Computed values

Calculations on ordered GaP0.5As0.5 (Cm) with r2SCAN yield an electron effective mass of 0.11 electron masses.

Calculations on rock-salt KBr with PBE yield an electron effective mass of 0.39 electron masses. Experimentally, KBr (Fm-3m) has an electron mass of 0.71 m_e (rock salt, polaron mass).

Calculations on Al1 Lu1 O6 Sc2 (P-6m2) (at 6 GPa) with PBEsol yield an electron effective mass of 0.57 electron masses.

Calculations on Li2 O6 W1 Zr1 (R3) with PBE+rVV10L (remark: doubtful) yield an electron effective mass of 1.62 electron masses.

With PBE+D3(BJ), we obtain for ordered BiOCl0.75Br0.25 (Amm2) (+3% biaxial strain in the (001) plane, other dimensions held) an electron effective mass of 0.39 electron masses.

With optB86b-vdW, we obtain for O6 Sn1 Sr2 Zr1 (Pmna) an electron effective mass of 0.40 electron masses.

With PBEsol, we obtain for ordered W0.75Mo0.25O3 (P4mm) (remark: doubtful) an electron effective mass of 0.23 electron masses.

Calculations on Al2 O5 Sn1 (Pnma) with PBE yield an electron effective mass of 0.36 electron masses.

With PBEsol, we obtain for Cl12 In1 K4 Ta1 (R-3m) (remark: doubtful) an electron effective mass of 1.76 electron masses.

With LDA, we obtain for Se1 Te1 W1 (P6_3mc) (+1% uniaxial strain along [11-20]) (remark: doubtful) an electron effective mass of 0.43 electron masses.

With PBE, we obtain for CoSbS (P213) (-1% uniaxial strain along [001]) an electron effective mass of 4.53 electron masses.

With r2SCAN, we obtain for Zn4S3Se (Pm) (+1.5% uniaxial strain along [001]) an electron effective mass of 0.18 electron masses.

Calculations on Cd4 Se3 Te3 Zn2 (Cm) (-3.6% uniaxial strain along [010]) with PBE+D3 yield an electron effective mass of 0.06 electron masses.

With revPBE, we obtain for rock-salt SrSe (-1.2% uniaxial strain along [001]) (remark: doubtful) an electron effective mass of 0.39 electron masses.

With PBE, we obtain for ordered Ge0.5Si0.5O2 (P6_3) (-1% biaxial strain in the (0001) plane) an electron effective mass of 0.55 electron masses.

With PBE, we obtain for Si11 Sn1 (Cm) (-0.75% uniaxial strain along [001]) (remark: doubtful) an electron effective mass of 0.28 electron masses.